DFT results

r²SCAN gives ZrRhAs in F-43m, no. 216 (temp. 600 K) a frequency below which heat is carried in 100 nm grains (50%) of 110 cm-1 and a frequency below which heat is carried in 100 nm grains (90%) of 173 cm-1.